DFT results

compound; system; theory; I-H distance (bond that the reaction breaks) [Å]; I-H Mayer bond order (bond that the reaction breaks); Co-I distance (bond that the reaction forms) [Å]; Co-I Mayer bond order (bond that the reaction forms); Co-H distance (bond that the reaction forms) [Å]; Co-H Mayer bond order (bond that the reaction forms)
prereaction complex for gas-phase formation of CoHCl2I from CoCl2 and HI by oxidative addition (OA); quartet; ωB97X-D3(BJ); 1.61; 0.96; 2.71; 0.46; 3.28; 0.00